SrAg2Te2 (I4/mmm, no. 139), neutral Ag-on-Sr antisite (AgSr), vs. pure elements, 25 atoms/cell | r2SCAN+D3(BJ) (remark: doubtful: it includes the strain energy of another functional's geometry) | defect formation enthalpy ΔH_f 4.8 eV
Mg3Y3PtSi2 (P-62m), neutral Pt-on-Mg antisite, 27-atom cell, from the pure elements | PBEsol | defect formation enthalpy ΔH_f -0.8 eV
Ge5S2SeTe2 (P1, no. 1), neutral Ge vacancy (VGe) (site 4 of 5), vs. pure elements, 50 atoms/cell | LDA (remark: doubtful: it includes the strain energy of another functional's geometry) | defect formation enthalpy ΔH_f 0.1 eV
SiGe (R3m, no. 160), neutral Si vacancy (VSi) (site 8 of 8), Si-rich case, periodic cell with 48 atoms | PBEsol (remark: doubtful) | defect formation enthalpy ΔH_f 2.3 eV
Hf3Rh2NiInAl2 (Cm, no. 8), neutral Hf vacancy (VHf) (site 2 of 2), vs. pure elements, 27 atoms/cell | r2SCAN | defect formation enthalpy ΔH_f 3.5 eV
Ca2TiO4 (Fddd, no. 70), neutral Ca vacancy (VCa), vs. pure elements, 28 atoms/cell | vdW-DF2 (remark: doubtful: it includes the strain energy of another functional's geometry) | defect formation enthalpy ΔH_f 9.8 eV
HgZn4S4Se (Cm), neutral S vacancy (site 1 of 4), 30-atom cell, from the pure elements | PBEsol | defect formation enthalpy ΔH_f 3.6 eV
Cd4Zn2S5Te (Cm, no. 8), neutral Cd vacancy (VCd) (site 2 of 4), vs. pure elements, 24 atoms/cell | r2SCAN | defect formation enthalpy ΔH_f 3.9 eV
Bi3InS6 (Cmc21, no. 36), neutral Bi vacancy (VBi) (site 1 of 2), vs. pure elements, 40 atoms/cell | HSE06 (remark: doubtful: it includes the strain energy of another functional's geometry) | defect formation enthalpy ΔH_f 3.7 eV
NbW3S7Se (Cm, no. 8), neutral S vacancy (VS) (site 6 of 7), vs. pure elements, 24 atoms/cell | HSE06+D3(BJ) (remark: doubtful: it includes the strain energy of another functional's geometry) | defect formation enthalpy ΔH_f 3.6 eV
Rh7In3 (P-1), neutral Rh vacancy (site 4 of 4), 30-atom cell, In-rich | r2SCAN+D3(BJ) | defect formation enthalpy ΔH_f 1.1 eV
Sb4Se3 (R-3m), neutral Se vacancy (3-fold site), 28-atom cell, Se-rich | rev-vdW-DF2 | defect formation enthalpy ΔH_f 1.7 eV
Cd2Hg2ZnS5 (Cm), neutral Cd-on-Hg antisite (site 1 of 2), 50-atom cell, from the pure elements | r2SCAN | defect formation enthalpy ΔH_f -1.2 eV
V2MoCr (Fm-3m, no. 225), neutral vanadium-on-Mo antisite, vs. pure elements, 32 atoms/cell | MS-B86bl (remark: doubtful: it includes the strain energy of another functional's geometry) | defect formation enthalpy ΔH_f 0.2 eV
LaCu2Bi2S2O4 (I4/mmm), neutral S vacancy, 33-atom cell, from the pure elements | PET-MAD-S 1.6 (machine-learned potential) (remark: doubtful: it includes the strain energy of another functional's geometry) | defect formation enthalpy ΔH_f 1.2 eV
Mg3Pb4S3Se4 (R3m, no. 160), neutral Pb vacancy (VPb) (site 1 of 4), vs. pure elements, 42 atoms/cell | PET-OMat-S (machine-learned potential) | defect formation enthalpy ΔH_f 1.5 eV
Nb10Ga3Sn3 (P1, no. 1), neutral H interstitial (H_i), vs. pure elements, 32 atoms/cell | HSE06 (remark: doubtful: it includes the strain energy of another functional's geometry) | defect formation enthalpy ΔH_f -0.4 eV
RhZnSb (F-43m, no. 216), neutral Sb vacancy (VSb), vs. pure elements, 24 atoms/cell | PBEsol | defect formation enthalpy ΔH_f 2.8 eV
Sr2Ni4SnSb3 (P-4m2, no. 115), neutral Ni-on-Sb antisite (NiSb) (4-fold site), vs. pure elements, 30 atoms/cell | N12 (remark: doubtful: it includes the strain energy of another functional's geometry) | defect formation enthalpy ΔH_f 1.7 eV
La2Zn2In (P4/mbm, no. 127), neutral La self-interstitial (La_i), vs. pure elements, 30 atoms/cell | HSE06 (remark: doubtful: it includes the strain energy of another functional's geometry) | defect formation enthalpy ΔH_f 2.1 eV
Nb4GeC2Sb (P-6m2, no. 187), neutral Sb self-interstitial (Sb_i), vs. pure elements, 32 atoms/cell | r2SCAN (remark: doubtful) | defect formation enthalpy ΔH_f 3.9 eV
Sn2Si4C3Ge3 (P1, no. 1), neutral Si vacancy (VSi) (site 4 of 4), vs. pure elements, 24 atoms/cell | vdW-DF2 (remark: doubtful: it includes the strain energy of another functional's geometry) | defect formation enthalpy ΔH_f -1.5 eV
Ta3Nb5As3P5 (Cm, no. 8), neutral Nb vacancy (VNb) (next to 4 As and 2 P), vs. pure elements, 32 atoms/cell | PBEsol | defect formation enthalpy ΔH_f 4.0 eV
Ba2La4As3N2 (I4/mmm, no. 139), neutral As vacancy (VAs) (8-fold site), vs. pure elements, 33 atoms/cell | r2SCAN | defect formation enthalpy ΔH_f 4.5 eV
Zr4GaGeC2 (P-6m2, no. 187), neutral Zr self-interstitial (Zr_i), vs. pure elements, 32 atoms/cell | HSE06 (remark: doubtful: it includes the strain energy of another functional's geometry) | defect formation enthalpy ΔH_f 1.4 eV
LiEuPSe4 (Ama2), neutral Eu vacancy, 28-atom cell, from the pure elements | HSE06 (remark: doubtful: it includes the strain energy of another functional's geometry) | defect formation enthalpy ΔH_f 5.9 eV
AuAgCu2 (Pmmm, no. 47), neutral Cu-on-Ag antisite (CuAg), vs. pure elements, 32 atoms/cell | r2SCAN | defect formation enthalpy ΔH_f 0.0 eV
CaF2 (P-62m, no. 189), neutral F vacancy (VF) (4-fold site), Ca-rich case, periodic cell with 54 atoms | HSE06 | defect formation enthalpy ΔH_f 0.9 eV
Pb8Se3Te5 (P-4m2, no. 115), neutral Te vacancy (VTe) (site 4 of 4), vs. pure elements, 32 atoms/cell | r2SCAN | defect formation enthalpy ΔH_f 2.3 eV
LaTaN2O (Pbcm, no. 57), neutral Ta vacancy (VTa), vs. pure elements, 40 atoms/cell | PBEsol | defect formation enthalpy ΔH_f 13.3 eV
HfZr5C5 (P-1, no. 2), neutral Zr vacancy (VZr) (site 3 of 3), vs. pure elements, 33 atoms/cell | r2SCAN-L (remark: doubtful: it includes the strain energy of another functional's geometry) | defect formation enthalpy ΔH_f 6.1 eV
TiMoAlC (P63mc, no. 186), neutral C-on-Al antisite (CAl), vs. pure elements, 32 atoms/cell | PBEsol | defect formation enthalpy ΔH_f 4.3 eV